Compound  Symmetry  Case  Method  Remark  Surface energy γ [J/m^2]
Ru5Ir4(100) surface  I4/mmm  16.1 Å film  PET-MAD-S 1.6 (machine-learned potential)  -  3.09
PtCu2Al2  P3m1  (11-20) surface, 8.1 Å film  r2SCAN+SOC  doubtful: it includes the strain energy of another functional's geometry  1.49
BaCaNi(010) surface  P21/m  6.2 Å film  PET-OMat-S (machine-learned potential)  -  0.41
Ba2Y2Ge2O(100) surface  I4/mmm  9.3 Å film  PBEsol  -  0.94